First-principles data

DFT-r2SCAN run on V2Pd3Pt4 [C2/m] finished: PDOS(EF) of vanadium 3d orbitals per eV per atom of V = 1.42, PDOS(EF) of palladium 4d orbitals per eV per atom of Pd = 0.52, PDOS(EF) of platinum 5d orbitals per eV per atom of Pt = 0.58
r²SCAN+U+rVV10 run on RbCr2F12 [P1, #1] finished: PDOS(EF) of chromium 3d orbitals per eV per atom of Cr = 1.88, PDOS(EF) of fluorine 2p orbitals per eV per atom of F = 0.27
DFT-r2SCAN run on WRh2Pt4 [C2/m, #12] finished: PDOS(EF) of tungsten 5d orbitals per eV per atom of W = 0.50, PDOS(EF) of rhodium 4d orbitals per eV per atom of Rh = 0.88, PDOS(EF) of platinum 5d orbitals per eV per atom of Pt = 0.68
r²SCAN+rVV10 run on Ba10Bi4O3 [I4/mmm, #139] finished: PDOS(EF) of barium 5d orbitals per eV per atom of Ba = 0.68, PDOS(EF) of bismuth 6s orbitals per eV per atom of Bi = 0.007, PDOS(EF) of bismuth 6p orbitals per eV per atom of Bi = 0.080, PDOS(EF) of oxygen 2p orbitals per eV per atom of O = 0.013
DFT-r2SCAN run on CoRu5Ir6 [Immm] finished: PDOS(EF) of cobalt 3d orbitals per eV per atom of Co = 1.28, PDOS(EF) of ruthenium 4d orbitals per eV per atom of Ru = 0.95, PDOS(EF) of iridium 5d orbitals per eV per atom of Ir = 0.65
DFT-r2SCAN run on La2Pd5Cu2Ag [P4/mbm, #127] finished: PDOS(EF) of lanthanum 5d orbitals per eV per atom of La = 0.47, PDOS(EF) of lanthanum 4f orbitals per eV per atom of La = 0.066, PDOS(EF) of palladium 4d orbitals per eV per atom of Pd = 0.10, PDOS(EF) of copper 3d orbitals per eV per atom of Cu = 0.035, PDOS(EF) of silver 4d orbitals per eV per atom of Ag = 0.018
DFT-r2SCAN run on Pu3PtIn3Ge2 [P-62m, #189] finished: PDOS(EF) of plutonium 6d orbitals per eV per atom of Pu = 0.23, PDOS(EF) of plutonium 5f orbitals per eV per atom of Pu = 1.89, PDOS(EF) of platinum 5d orbitals per eV per atom of Pt = 0.083, PDOS(EF) of indium 5s orbitals per eV per atom of In = 0.019, PDOS(EF) of indium 5p orbitals per eV per atom of In = 0.095, PDOS(EF) of germanium 4s orbitals per eV per atom of Ge = 0.014
DFT-r2SCAN run on Y2Ti2GeSi [P4mm, #99] finished: PDOS(EF) of yttrium 4d orbitals per eV per atom of Y = 0.34, PDOS(EF) of titanium 3d orbitals per eV per atom of Ti = 0.44, PDOS(EF) of germanium 4s orbitals per eV per atom of Ge = 0.003, PDOS(EF) of germanium 4p orbitals per eV per atom of Ge = 0.054, PDOS(EF) of silicon 3p orbitals per eV per atom of Si = 0.059
r²SCAN+rVV10 run on Ba3Pa2PuAs6 [C2/m, #12] finished: PDOS(EF) of arsenic 4p orbitals per eV per atom of As = 0.026
DFT-r2SCAN run on Hf2ZrFe [Cmcm, #63] finished: PDOS(EF) of hafnium 5d orbitals per eV per atom of Hf = 0.76, PDOS(EF) of zirconium 4d orbitals per eV per atom of Zr = 0.99, PDOS(EF) of iron 3d orbitals per eV per atom of Fe = 0.65
DFT-r2SCAN run on Cu5AlGe [P4/mmm, #123] finished: PDOS(EF) of copper 3d orbitals per eV per atom of Cu = 0.11, PDOS(EF) of aluminum 3p orbitals per eV per atom of Al = 0.48, PDOS(EF) of germanium 4s orbitals per eV per atom of Ge = 0.057, PDOS(EF) of germanium 4p orbitals per eV per atom of Ge = 0.48
DFT-r2SCAN run on Sr2Au2Ga3 [C2/m, #12] finished: PDOS(EF) of strontium 4d orbitals per eV per atom of Sr = 0.34, PDOS(EF) of gold 5d orbitals per eV per atom of Au = 0.062, PDOS(EF) of gallium 4s orbitals per eV per atom of Ga = 0.035, PDOS(EF) of gallium 4p orbitals per eV per atom of Ga = 0.35